Q: What does r2SCAN+rVV10 give for XeF2 adsorbed on bare β-Ga2O3(010) (coverage 0.73 per nm², intact) (remark: not checked against measurements; the surface is metastable, as it has a lower form; at best metastable, as a reacted form is lower in r2SCAN+rVV10)?
A: The Ead (negative values indicate attraction to the surface) is -1.18 eV.

Task: estimate the rev-vdW-DF2 result for N2 adsorbed on bare Ti-terminated TiN(111) (1.08 intact molecules per nm²) (remark: the same calculation in r2SCAN+rVV10 missed its lab check; the program warned about an electronic state).
Answer: Ead (negative values indicate attraction to the surface) -3.27 eV

Task: estimate the r2SCAN+rVV10//rev-vdW-DF2 result for Ni(CO)4 adsorbed on Ni-terminated δ-Ni2Si(100) (axes b < a < c) precovered with 3.8 Cl per nm² (1.05 nm² cell) (remark: the same calculation in rev-vdW-DF2 missed its lab check on clean surfaces; the layer rearranges into a higher form than its reference, and a lower one may exist; it may split as it lands).
Answer: adsorption energy, with more negative values meaning stronger binding -2.19 eV

Q: What does r2SCAN+rVV10//rev-vdW-DF2 give for SiH2Cl2 adsorbed on Co/Si-terminated CoSi(100) precovered with 4.3 PF3 per nm² (1.17 nm² cell) (remark: the same calculation in rev-vdW-DF2 missed its lab check on clean surfaces; the slab's lower magnetic state isn't used)?
A: The adsorption energy, with more negative values meaning stronger binding is -1.15 eV.